[optB88-vdW] Tl₂Ge₂Br₃I₃ (space group Cm): computed bandgap = 0.68 eV
[PBE] FeMnTe₂ (space group P3̄m1), -1% strain applied along the [0001] axis: net magnetization = 1.24 μB per atom